Calculated properties

crystal	space group	system	theory	result
Ba₃VO₅ (barium vanadium oxide)	I4/mcm, No. 140	-	r2SCAN+U	theoretical direct band gap 1.09 eV
Nd-Mg-Ni compound Nd₂MgNi₂	P4/mbm, No. 127	(110) surface plane, spin polarisation off	r²SCAN	surface energy per unit area 1.13 J/m2
GdBiSe3	R3m	-	r2SCAN+rVV10	cell volume per atom 29.0 A^3/atom
Mo₂BeB (molybdenum beryllium boride)	Amm2, No. 38	-	r²SCAN	volumetric mass density 8.13 g/cm3; formation energy with respect to competing phases -32 meV atom⁻¹; cohesive energy of the solid 5.74 eV per atom; D(E_F) 0.42 per eV per atom